First-principles data

Within PET-OMat-S (machine-learned potential), PtSiC (space group F-43m, no. 216) is found to have an enthalpy of formation of 0.91 eV per atom.
GeSi2O6 (space group C2) was studied in AM05 (remark: doubtful: it includes the strain energy of another functional's geometry), where its enthalpy of formation equals -2.25 eV per atom.